[anisotropic Eliashberg theory in r²SCAN] Al₂Ru₃Si [Cmmm, no. 65]: Tc within anisotropic Migdal-Eliashberg theory at the r2SCAN level = 0.0 K
[anisotropic Eliashberg theory in r²SCAN] γ-Nb4N3 [I4/mmm]: Tc within anisotropic Migdal-Eliashberg theory at the r2SCAN level = 14.7 K [expt.: Nb4N3 (tetragonal, I4/mmm): superconducting temperature = 7.2 K]